Simulation summary

Within rev-vdW-DF2, CH2CHC(C)O adsorbed on Mo(321) is found to have a nearest-neighbour C_ads–Mo_surf distance of 2.15 angstrom, a nearest-neighbour O_ads–Mo_surf distance of 1.99 angstrom, a longest C-C bond length in the adsorbate of 1.47 angstrom, a length of the C–O bond in the adsorbed state of 1.37 angstrom and a longest C–H bond in the adsorbed species of 1.11 angstrom.
Within rev-vdW-DF2, adsorbed CH2C(CH)NH2 on β-phase Mo2N(001) with a mixed Mo–N termination (remark: the program warned about an electronic state) is found to have a nearest-neighbour C_ads–Mo_surf distance of 2.14 angstrom, a nearest-neighbour H_ads–Mo_surf distance of 2.15 angstrom, a nearest-neighbour N_ads–Mo_surf distance of 2.21 angstrom, a longest C–H bond in the adsorbed species of 1.15 angstrom, a longest C-C bond length in the adsorbate of 1.44 angstrom and a length of the C–N bond in the adsorbed state of 1.45 angstrom.